First-principles data

Formula	Symmetry	Case	Method	Total magnetization of the cell [μB]	Largest atomic spin magnetic moment [μB]
PdK2F3Cl	Amm2	V_Cl⁰, 28-site supercell	r²SCAN	1	0.670